wurtzite GaN with Mg on 16.7% of the cation sites and Si on 16.7% of the cation sites, (0001) film at +2% biaxial strain, one quasi-random Ga32Mg8Si8N48 cell
functional: GGA-PBEsol
remark: the same calculation in r2SCAN+rVV10 missed its lab check
εxx^∞ (x ⊥ c): 5.63
electronic contribution-only relative permittivity ε∞,33, 3 ∥ c: 5.71

wurtzite AlN with Y on 16.7% of the cation sites, (0001) film at -3% biaxial strain, one quasi-random Al40Y8N48 cell
functional: r2SCAN meta-GGA
remark: the same calculation in r2SCAN+rVV10 missed its lab check
εxx^∞ (x ⊥ c): 4.68
electronic contribution-only relative permittivity ε∞,33, 3 ∥ c: 4.86

Zn-Ti co-doped wurtzite GaN with 8.33% Zn and 8.33% Ti on the cation sites, (0001) film at +2% biaxial strain, one quasi-random Ga40Zn4Ti4N48 cell
functional: r2SCAN+rVV10
remark: this method missed its lab check
εxx^∞ (x ⊥ c): 5.91
electronic contribution-only relative permittivity ε∞,33, 3 ∥ c: 6.12

Ca-Si co-doped wurtzite AlN with 16.7% Ca and 16.7% Si on the cation sites, (0001) film at 0% biaxial strain, one quasi-random Al32Ca8Si8N48 cell
functional: r2SCAN+rVV10
remark: this method missed its lab check
εxx^∞ (x ⊥ c): 4.49
electronic contribution-only relative permittivity ε∞,33, 3 ∥ c: 4.61

wurtzite AlN with 16.7% In on the cation sublattice, stress-free, one quasi-random Al40In8N48 cell
functional: r2SCAN meta-GGA
remark: the same calculation in r2SCAN+rVV10 missed its lab check
εxx^∞ (x ⊥ c): 4.57
electronic contribution-only relative permittivity ε∞,33, 3 ∥ c: 4.77

Zn-Ge co-doped wurtzite AlN with 25% Zn and 25% Ge on the cation sites, stress-free, one quasi-random Al24Zn12Ge12N48 cell
functional: r2SCAN meta-GGA
remark: the same calculation in r2SCAN+rVV10 missed its lab check
εxx^∞ (x ⊥ c): 4.95
electronic contribution-only relative permittivity ε∞,33, 3 ∥ c: 5.14

wurtzite Al0.67Sc0.33N with B on 16.7% of the cation sites, (0001) film at -3% biaxial strain, one quasi-random Al24Sc16B8N48 cell
functional: DFT-LDA
remark: the same calculation in r2SCAN+rVV10 missed its lab check
εxx^∞ (x ⊥ c): 5.81
electronic contribution-only relative permittivity ε∞,33, 3 ∥ c: 5.88

wurtzite AlN doped with Hf (6.25% of cation sites), charge-compensated by cation vacancies (2.08% of cation sites), (0001) film at +2% biaxial strain, one quasi-random Al44Hf3N48 cell
functional: r2SCAN+rVV10
remark: this method missed its lab check
εxx^∞ (x ⊥ c): 4.44
electronic contribution-only relative permittivity ε∞,33, 3 ∥ c: 4.62

wurtzite ZnO doped with Si (2.08% of cation sites), charge-compensated by cation vacancies (2.08% of cation sites), stress-free, one quasi-random Zn46SiO48 cell
functional: GGA-PBEsol
remark: the same calculation in r2SCAN+rVV10 missed its lab check
εxx^∞ (x ⊥ c): 5.08
electronic contribution-only relative permittivity ε∞,33, 3 ∥ c: 5.17

Zn-W co-doped wurtzite GaN with 25% Zn and 8.33% W on the cation sites, stress-free, one quasi-random Ga32Zn12W4N48 cell
functional: r2SCAN meta-GGA
remark: the same calculation in r2SCAN+rVV10 missed its lab check; the gap is narrow, which makes responses unsure
εxx^∞ (x ⊥ c): 6.47
electronic contribution-only relative permittivity ε∞,33, 3 ∥ c: 6.62

wurtzite AlN doped with 41.7% Sc on the cation sites, with the dopants aligned in continuous columns along the c axis, stress-free, Al28Sc20N48 cell
functional: GGA-PBEsol
remark: the same calculation in r2SCAN+rVV10 missed its lab check
εxx^∞ (x ⊥ c): 5.63
electronic contribution-only relative permittivity ε∞,33, 3 ∥ c: 5.95

Ca-Sn co-doped wurtzite AlN with 12.5% Ca and 12.5% Sn on the cation sites, stress-free, one quasi-random Al36Ca6Sn6N48 cell
functional: DFT-LDA
remark: the same calculation in r2SCAN+rVV10 missed its lab check
εxx^∞ (x ⊥ c): 5.12
electronic contribution-only relative permittivity ε∞,33, 3 ∥ c: 5.35

wurtzite AlN with Ga on 83.3% of the cation sites, stress-free, one quasi-random Ga40Al8N48 cell
functional: HSE06 hybrid DFT
remark: the same calculation in r2SCAN+rVV10 missed its lab check
εxx^∞ (x ⊥ c): 4.91
electronic contribution-only relative permittivity ε∞,33, 3 ∥ c: 5.05

Ca-Ti co-doped wurtzite AlN with 16.7% Ca and 16.7% Ti on the cation sites, stress-free, one quasi-random Al32Ca8Ti8N48 cell
functional: GGA-PBEsol
remark: the same calculation in r2SCAN+rVV10 missed its lab check
εxx^∞ (x ⊥ c): 5.66
electronic contribution-only relative permittivity ε∞,33, 3 ∥ c: 5.90

wurtzite Ga0.75Sc0.25N with 16.7% Lu on the cation sublattice, stress-free, one quasi-random Ga28Sc12Lu8N48 cell
functional: HSE06 hybrid DFT
remark: the same calculation in r2SCAN+rVV10 missed its lab check
εxx^∞ (x ⊥ c): 5.43
electronic contribution-only relative permittivity ε∞,33, 3 ∥ c: 5.59

wurtzite AlN with Sr on 25% of the cation sites and Hf on 25% of the cation sites, stress-free, one quasi-random Al24Sr12Hf12N48 cell
functional: HSE06 hybrid DFT
remark: the same calculation in r2SCAN+rVV10 missed its lab check
εxx^∞ (x ⊥ c): 5.09
electronic contribution-only relative permittivity ε∞,33, 3 ∥ c: 5.20